Calculated properties

RbMnTe₂ (rubidium manganese telluride) [I-4m2], biaxial ε∥ = +2%, (100) plane by DFT (PBEsol) -> net magnetic moment μ 1.0 μB per atom
EuZnAlP2 [Cm] by DFT (PBE) -> net magnetic moment μ 1.4 μB per atom
Hf2VSe3Te3 [P3m1] by PBE+D3(BJ) -> net magnetic moment μ 0.1 μB per atom
Na₂FeO₃ (sodium iron oxide) [Cmc2₁] by vdW-DF2 -> net magnetic moment μ 0.0 μB per atom